First-principles data

We ran SevenNet-0 (machine-learned potential) on InSe₂Y in Amm2, orthorhombic and found that its formation energy is -1.12 eV/atom.
We ran DFT-LDA on W8Al3B in P422 and found that its formation energy is 0.11 eV/atom.
When Ag₂HfIr in P4/mmm, tetragonal is calculated with rev-vdW-DF2, the formation energy is -0.20 eV/atom.
We ran WC on ordered MgSi₀.₅Ge₀.₅O₃ in C2/m, monoclinic and found that its formation energy is -2.38 eV/atom.
We ran GGA-PBEsol on AlAs₄Ga₄N in R3m, rhombohedral and found that its formation energy is -0.23 eV/atom.
We ran N12 on C₂SiTi in P3m1, trigonal and found that its formation energy is -0.04 eV/atom.
When PbSiSn₂ in P6̄m2, hexagonal is calculated with r²SCAN+SOC, the formation energy is 0.20 eV/atom.
We ran MS-PBEl on Al₅NbTi₂ in Pmmm, orthorhombic and found that its formation energy is -0.40 eV/atom.